Computed values

K4Pd2PoSe2S [Pmm2] by vdW-DF-cx -> mass per unit volume 4.61 g/cm³, E_hull (compound itself excluded from the hull) 26 meV/atom